Computed values

- Sc4RhPd2In in R-3m, No. 166, Au_Pd defect, 1 in 8: HISS DOS within ~0.4 eV of E_F 0.414 states/eV per atom
- ordered SnS0.2Te0.8 in C2/m, No. 12, neutral v_Sn defect (site 2 of 3), 30-atom cell, from the pure elements: hybrid DFT (HSE06) (remark: doubtful: it includes the strain energy of another functional's geometry) E_form 0.61 eV
- NiAs-type scandium monotelluride, W_Sc defect, 12.5% W: DFT (r2SCAN) a 4.014 Å, length of lattice vector c 7.065 Å, average distance from the dopant site to its 6 nearest neighbors 2.881 Å, change in average atomic volume -4.090 %
- PdNiCuIn2 (11-20) in P3m1, No. 156, 6.4 Å film: hybrid DFT (HSE06) (remark: doubtful: it includes the strain energy of another functional's geometry) surface energy γ 1.04 J/m²